{"compound": "hexagonal IrB₃", "space_group": "P6̄m2, no. 187", "system": "(112̄0) surface plane, 8.7 Å thick layer", "method": "DFT-LDA", "E_vac − E_F [eV]": 5.74}